First-principles data

SevenNet-l3i5 (machine-learned potential) gives tetragonal ordered SrTe0.25Se0.75 (P4/mmm, no. 123) an elastic stiffness constant C44 of 12.80 GPa, a Poisson's ratio (Hill) of 0.289, a polycrystalline longitudinal sound velocity of 3.703 km s⁻¹, an aggregate shear-wave velocity VS of 2.016 km s⁻¹ and a Debye temperature ΘD from the average sound velocity of 208.7 K.